| Compound | System | Theory | Remark | Result |
|---|---|---|---|---|
| hydroxyl-covered α-Al2O3(0001) surface bearing 15.3 bridging OH groups nm⁻² | reaction W(CO)6 → W(CO)5* + CO (neutral ligand's displacement), 1.37 nm² cell | r2SCAN+rVV10 | - | zero-point vibrational contribution to the activation energy out of the adsorbed precursor state -0.05 eV; difference in zero-point energy between the transition state and the separated reactants -0.03 eV; ΔZPE_ads before reaction 0.02 eV; ΔZPE of reaction (separated reactants → separated products) -0.06 eV |
| adsorbate-free GaAs(110) at an in-plane lattice strain of −1.5% | reaction AsH3(g) → AsH2* + H* (dissociative adsorption; AsH2 goes to the Ga atom and H to the As atom) at two bonded surface atoms (bare Ga and bare As), 1.31 nm² cell | r2SCAN+rVV10 | - | zero-point vibrational contribution to the activation energy out of the adsorbed precursor state -0.10 eV; difference in zero-point energy between the transition state and the separated reactants -0.04 eV; ΔZPE_ads before reaction 0.06 eV; difference in zero-point energy between the product and the separated reactants (product minus reactants) 0.02 eV |
| H-covered 4H-SiC(0001) with bilayer steps, apart from the reacting sites | reaction SiH2Cl* + H* → SiH2* + HCl(g) (elimination from an adsorbed fragment; the group's Cl leaves with the other site's H, and its Si atom bonds to that site) at an atom of a step's edge and a top atom bonded to it (C-SiH2Cl and Si-H), 2.62 nm² cell | r2SCAN+rVV10 | the reference surface relaxed to a lower form | ZPE correction to Ea -0.15 eV; zero-point vibrational contribution to the energy of reaction to the separated products -0.13 eV |
| hydroxylated (101) surface of α-cristobalite SiO2, 4.9 OH nm⁻², all single silanols | reaction O-VO(OiPr)2* + H2O → O-VO(OH)(OiPr)* + iPrOH (co-reactant's ligand exchange; following O-H* + VO(OiPr)3 → O-VO(OiPr)2* + iPrOH; the grafted V is bonded to one O of the surface), 1.63 nm² cell | r2SCAN+rVV10 | the reference surface relaxed to a lower form | zero-point vibrational contribution to the activation energy out of the adsorbed precursor state -0.07 eV; difference in zero-point energy between the transition state and the separated reactants 0.04 eV; ΔZPE_ads before reaction 0.11 eV; ΔZPE of reaction (separated reactants → separated products) 0.11 eV |
| Si(100)-(2×1), with one Cl on each dimer atom | etch step (*Ge)(*Si)(*SiCl)SiCl + Cl(g) → (*Si)(*SiCl)SiCl2 + *Ge• (Cl• breaking the Si-Ge back bond, from the Si side; Ge in place of one of the site's Si neighbours), 1.18 nm² cell | r2SCAN+rVV10 | its electronic state is in doubt; other bonds change too; the etchant has already bound at the start; the path was followed in a higher electronic state; the saddle may be that of another motion | zero-point correction to the activation barrier (from an intermediate) -0.03 eV |
| otherwise H-covered InN(0001) | reaction GaCH3(g) + NH2* → NH(GaH(CH3))* (insertion in a surface bond) at a surface In atom, H on three top atoms in four, a neighbouring In bears H, 1.30 nm² cell | r2SCAN+rVV10 | its electronic state is in doubt; the path was followed in a higher electronic state; the surface has already gained unpaired spins; the surface rearranged as it relaxed | zero-point vibrational contribution to the activation energy out of the adsorbed precursor state -0.23 eV; ΔZPE_ads before reaction 0.13 eV |
| clean Si(001)-2×1, with its top two layers of Ge | reaction SiH3CH3(g) → SiH2CH3* + H* (dissociative adsorption) at the two atoms of one dimer (bare Ge and bare Ge), 2.36 nm² cell | r2SCAN+rVV10 | - | zero-point vibrational contribution to the activation energy out of the adsorbed precursor state -0.04 eV; difference in zero-point energy between the transition state and the separated reactants -0.02 eV; ΔZPE_ads before reaction 0.02 eV; difference in zero-point energy between the product and the separated reactants (product minus reactants) 0.02 eV |
| bare ZrO2(-111) in the monoclinic phase | reaction Ti(NMe2)4 → Ti(NMe2)3* + NMe2* (dissociative adsorption), 1.33 nm² cell | r2SCAN+rVV10 | - | ZPVE correction to ΔE‡ referenced to the adsorbed reactants -0.01 eV; zero-point vibrational energy (ZPVE) correction to the transition state energy with respect to the isolated reactants -0.02 eV; ZPE correction to E_ads (before reaction) -0.01 eV; ZPE(product) − ZPE(separated reactants) -0.01 eV |
| uncovered Al(111) surface | reaction WCl4* → WCl3* + Cl* (further dissociation; following WCl5 → WCl4* + Cl*; the grafted W is bonded to four Al of the surface), 1.10 nm² cell | r2SCAN+rVV10 | the saddle may be that of another motion | ZPE correction to Ea -0.02 eV |
| α-AlF3(01-12) + 1 AlF3 | ligand transfer F* + B(CH3)3 → CH3* + BF(CH3)2, which hands CH3 to the added Al atom (originally bonded to 5 F), 1.92 nm² cell | r2SCAN+rVV10 | the saddle covers only a later part of the step | ZPE correction to Ea (from the adsorbed state) -0.03 eV; ΔZPE‡ (separated reactants → TS) 0.05 eV |
| (0001) surface of LaF3 | ligand transfer F* + Al(CH3)2(OCH3) → OCH3* + AlF(CH3)2, which hands OCH3 to a top La atom (originally bonded to 9 F), 1.33 nm² cell | r2SCAN+rVV10 | other bonds change too | ZPE correction to Ea (from the adsorbed state) -0.01 eV; ΔZPE‡ (separated reactants → TS) 0.05 eV; ΔZPE of reaction (separated reactants → separated products) -0.01 eV |
| H-terminated diamond(111), one H per top-layer C atom | etch step (*C)3CH + H(g) → (*C)2CH2 + *C• (H• breaking the C-C back bond), 0.88 nm² cell | r2SCAN+rVV10 | - | barrier ZPE correction (referenced to the adsorbed initial state) 0.06 eV; zero-point correction to the barrier measured from the separated reactants 0.08 eV; ZPE correction to E_ads (before reaction) 0.01 eV; ΔE_ZPE for forming the product from the separated reactants 0.29 eV |
| Ni (111) surface, no adsorbates | etch step NF3(g) → 2 F (each on 3 Ni) + NF (on 3 Ni) (NF3 breaking its N-F bond), 0.83 nm² cell | r2SCAN+rVV10 | - | ZPE correction to Ea (from the adsorbed state) -0.04 eV; ΔZPE‡ (separated reactants → TS) -0.04 eV; zero-point energy correction to the pre-reaction adsorption energy 0 eV; reaction ZPE change, ΔZPE_rxn (product minus separated reactants) -0.02 eV |
| a-Ta2O5 (4.7 OH/nm²) | etch step *Ta + *OH + HF(g) + NH3(g) → *Ta-F + H2O(g) + NH3(g) (HF turning OH into H2O, with NH3 as the proton's relay), at a site with one Ta that starts bonded to O at 1.88, O at 1.89, O at 1.90, O at 1.91 and O at 2.05 Å, 1.27 nm² cell | r2SCAN+rVV10 | one patch of a glass that a learned potential made; the saddle covers only a later part of the step; the surface is metastable, as it has a lower form | zero-point correction to the activation barrier (from the start of the path) -0.09 eV; zero-point correction to the barrier measured from the separated reactants 0.19 eV |
| Nb (110) surface, no adsorbates | etch step CHF3(g) → CHF (on 4 Nb) + 2 F (each on 3 Nb) (CHF3 breaking its C-F bond), 1.23 nm² cell | r2SCAN+rVV10 | - | ZPE correction to Ea (from the adsorbed state) -0.08 eV; ΔZPE‡ (separated reactants → TS) -0.07 eV; zero-point energy correction to the pre-reaction adsorption energy 0.01 eV; reaction ZPE change, ΔZPE_rxn (product minus separated reactants) -0.19 eV |
| otherwise bare Ge(001)-(2×1) | reaction PCl2* → PCl* + Cl* (decomposition of an adsorbed fragment; the group's Cl moves to a surface Ge atom that is two bonds from its site, and its P atom bonds to a surface Ge atom that is bonded to its site) at neighbouring atoms of two dimers in one row (Ge-PCl2 and Ge-Cl), 2.56 nm² cell | r2SCAN+rVV10 | - | ZPE correction to Ea -0.02 eV; ΔE_ZPE of the reaction 0.00 eV |
| amorphous Si3N4 with 4.3 F and 4.3 NH per nm² | etch step (*N)SiF3 + Cl(g) → *N• + SiClF3(g) (Cl• breaking the last Si-N back bond, from the Si side; once the site has reacted with 2 HF), at a site where one Si atom starts bonded to F at 1.57, F at 1.58, F at 1.58, N at 1.67 Å, 1.16 nm² cell | r2SCAN+rVV10 | one patch of a glass that a learned potential made; one site of one small amorphous model; the surface is metastable, as it has a lower form | ZPE correction to Ea (from the adsorbed state) -0.04 eV |
| fivefold site of ScF3(100) | ligand transfer F* + TiCl4 → Cl* + TiFCl3, which hands Cl to a top Sc atom (originally bonded to 5 F; already with 2 Cl in place of as many F), 1.62 nm² cell | r2SCAN+rVV10 | other bonds change too; the saddle covers only part of the step | ZPE correction to Ea (from the adsorbed state) 0.00 eV; ΔZPE‡ (separated reactants → TS) 0.02 eV |
| uncovered Re(0001) surface | reaction WCl5 → WCl4* + Cl* (dissociative adsorption), 1.05 nm² cell | r2SCAN+rVV10 | - | zero-point vibrational contribution to the activation energy out of the adsorbed precursor state 0.00 eV; difference in zero-point energy between the transition state and the separated reactants 0.02 eV; ΔZPE_ads before reaction 0.02 eV; difference in zero-point energy between the product and the separated reactants (product minus reactants) 0.02 eV |
| bare Co(0001) | reaction TiCl3* → TiCl2* + Cl* (further dissociation; following TiCl4 → TiCl3* + Cl*; the grafted Ti is bonded to seven Co of the surface), 0.84 nm² cell | r2SCAN+rVV10 | - | ZPE correction to Ea -0.02 eV; ΔE_ZPE of the reaction 0.00 eV |
| clean Si(001)-2×1 | reaction Bi (second layer) + Si (top layer) → Bi (top layer) + Si (second layer) (direct exchange between the top two layers; the two bonded atoms swap places directly, with no adatom or vacancy to help), 2.36 nm² cell | r2SCAN+rVV10 | - | ΔZPE of the activation barrier (from an intermediate) -0.03 eV; ΔE_ZPE of the reaction 0.02 eV |
| bare InAs(110) | etch step (*As)2(*AsF)InF → the surface without it + InF(g) (InF leaving; once the site has reacted with 1 F2), 1.57 nm² cell | r2SCAN+rVV10 | it's only for a move to another site; its electronic state is in doubt; the saddle may be that of another motion | ZPVE correction to the reaction barrier -0.02 eV |
| clean tantalum-terminated θ-TaN(0001) surface | etch step CF4(g) → CF3 (on 3 Ta) + F (on 3 Ta) (CF4 breaking its C-F bond), 0.89 nm² cell | r2SCAN+rVV10 | a structure isn't fully relaxed; its electronic state is in doubt; the surface is metastable, as it has a lower form | ZPE correction to Ea (from the adsorbed state) -0.06 eV; ΔZPE‡ (separated reactants → TS) -0.05 eV |
| (01-12) surface of InF3 | ligand transfer F* + SnCl4 → Cl* + SnFCl3, which hands Cl to a top In atom (originally bonded to 6 F), 1.17 nm² cell | r2SCAN+rVV10 | the saddle may be that of another motion | ZPE correction to Ea (from the adsorbed state) -0.04 eV; ΔZPE‡ (separated reactants → TS) 0.01 eV |
| (100) surface of LiF | ligand transfer F* + Al(CH3)2(OCH3) → OCH3* + AlF(CH3)2, which hands OCH3 to a top Li atom (originally bonded to 5 F), 1.18 nm² cell | r2SCAN+rVV10 | - | ZPE correction to Ea (from the adsorbed state) -0.02 eV; ΔZPE‡ (separated reactants → TS) -0.01 eV; zero-point energy correction to the pre-reaction adsorption energy 0.01 eV; ΔZPE of reaction (separated reactants → separated products) 0.00 eV |
| β-ZrF4(100) bearing one additional ZrF4 unit | ligand transfer F* + NbCl5 → Cl* + NbFCl4, which hands Cl to the added Zr atom (originally bonded to 6 F), 1.54 nm² cell | r2SCAN+rVV10 | - | ZPE correction to Ea (from the adsorbed state) -0.01 eV; ΔZPE‡ (separated reactants → TS) 0.03 eV; zero-point energy correction to the pre-reaction adsorption energy 0.04 eV; ΔZPE of reaction (separated reactants → separated products) 0.00 eV |
| hydroxylated bixbyite In2O3(111), with 3.4 bridging OH per nm² | reaction O-SnI3* + H2O → O-SnI2(OH)* + HI (co-reactant's ligand exchange; following O-H* + SnI4 → O-SnI3* + HI; the grafted Sn is bonded to one O and one OH of the surface), 1.78 nm² cell | r2SCAN+rVV10 | - | zero-point vibrational contribution to the activation energy out of the adsorbed precursor state -0.16 eV; difference in zero-point energy between the transition state and the separated reactants -0.05 eV; ΔZPE_ads before reaction 0.12 eV; ΔZPE of reaction (separated reactants → separated products) -0.06 eV |
| (111) surface of CaF2 | ligand transfer F* + HCl → Cl* + HF, which hands Cl to a top Ca atom (originally bonded to 7 F), 1.52 nm² cell | r2SCAN+rVV10 | - | ZPE correction to Ea (from the adsorbed state) 0.03 eV; ΔZPE‡ (separated reactants → TS) 0.08 eV; zero-point energy correction to the pre-reaction adsorption energy 0.04 eV; ΔZPE of reaction (separated reactants → separated products) 0.06 eV |
| (001) surface of SnF4 | ligand transfer F* + TiCl4 → Cl* + TiFCl3, which hands Cl to a top Sn atom (originally bonded to 6 F; already with 1 Cl in place of as many F), 1.65 nm² cell | r2SCAN+rVV10 | the saddle may be that of another motion | ZPE correction to Ea (from the adsorbed state) 0.02 eV; ΔZPE‡ (separated reactants → TS) 0.03 eV |
| Ti(0001) with 3.4 I/nm² on the terrace | etch step *TiI + *I → TiI2(g) (the Ti is an adatom, and takes I from the terrace), 1.19 nm² cell | r2SCAN+rVV10 | r2SCAN+rVV10's magnetism here may be an artefact; the saddle may be that of another motion | ZPVE correction to the reaction barrier 0.01 eV |
| (10-10) face of AlN with all outermost Al singly NH2-terminated and all outermost N singly H-terminated | reaction N-H* + N-Al(NH2)2* → (N)2Al(NH2)* + NH3 (condensation; following N-H* + AlMe3 → N-AlMe2* + CH4 and then N-AlMe2* + NH3 → N-AlMe(NH2)* + CH4 and then N-AlMe(NH2)* + NH3 → N-Al(NH2)2* + CH4; the grafted Al is bonded to one N and one NH2 of the surface), 0.93 nm² cell | r2SCAN+rVV10 | - | zero-point vibrational energy correction to the activation barrier -0.10 eV |
| Pd(111) with 1.0 F/nm² on the terrace | etch step *PdF + *F → PdF2(g) (the Pd is an adatom, and takes F from the terrace), 1.05 nm² cell | r2SCAN+rVV10 | r2SCAN+rVV10's magnetism here may be an artefact; the saddle may be that of another motion | ZPVE correction to the reaction barrier -0.01 eV |